Simulation summary

Q: What does r²SCAN give for tetragonal Ca9In4 (No. 87)?
A: The unit-cell parameter a is 12.63 Å, the unit cell dimension c is 5.392 Å, the ρ_calc is 3.168 g/cm³, the mean nearest-neighbour distance is 3.262 Å and the shortest nearest-neighbor distance is 3.211 Å.

Task: estimate the r²SCAN result for rhombohedral Ba6Ni5O15 (No. 155).
Answer: largest local spin magnetic moment μ_spin 1.619 μ_B

Task: estimate the r2SCAN-L result for a neutral B interstitial in Zr6CoAs2 (P31m) (27-atom cell, from the pure elements) (remark: doubtful: it includes the strain energy of another functional's geometry).
Answer: E_form 0.11 eV

Q: What does GGA-PBEsol give for monoclinic ordered BaSn0.25Si0.5Ge2.25 (No. 8)?
A: The E_f is -0.36 eV atom⁻¹.